Calculated properties

Crystal, Functional, Shortest distance across [Å], Interface dipole [eV]
BaNb4O6(001) on top of InGaAs2(001) [zincblende (100)], r2SCAN+rVV10, 1.91, -3.12
IrO2(110) on top of Sr3Ti2O7(001), r2SCAN+rVV10, 1.96, 3.47
MnAs(10-10) on top of Mg2Si(111), r2SCAN+rVV10, 2.52, 1.90
Nb3Pt(100) on top of BeTe(110), r2SCAN+rVV10, 2.30, 0.10
YNi2(110) on top of Sc2O3(110), r2SCAN+rVV10, 1.93, 1.98
Ni2B(110) on top of Sr2PdO3(001), r2SCAN+rVV10, 1.93, 2.40
Pnma TiB(210) on P63mc CdSe(10-10), r2SCAN+rVV10, 2.08, -0.07
Ti3Al(10-10) on top of monoclinic ZrO2(110), r2SCAN+rVV10, 2.00, 0.65
Fm-3m Co2FeAl(110) on F-43m AgI(110), r2SCAN+rVV10, 2.54, 0.24
Pm-3n V3Sb(110) on P-4m2 InGaAs2(100) [zincblende (110)], r2SCAN+rVV10, 2.39, -0.69
YP(100) on top of Cu2WS4(001), r2SCAN+rVV10, 3.00, -0.23
I41/amd YSi2(001) on F-43m GaP(110), r2SCAN+rVV10, 2.25, -0.30